formula; symmetry; case; theory; result; measured
chalcopyrite zinc silicon phosphide; I4̄2d, No. 122; biaxial ε∥ = +0.5%, (001) plane; PBEsol on HSE06 bands + SOC; "mean mobility of electrons over crystal directions at 300 K 622.4 cm²/Vs; μn (∥ strain plane, avg., 300 K) 801.0 cm²/Vs; electron mobility μ⊥ (perpendicular to the strained plane, T = 300 K) 265.3 cm²/Vs"; ZnSiP2 (I-42d): electron mobility 100 cm²/(V s) (n-type, 1e17-1e18 cm-3)
Ti₂HgI₄; C2/m, No. 12; -; PBEsol; ΘD (elastic) 131.1 K; -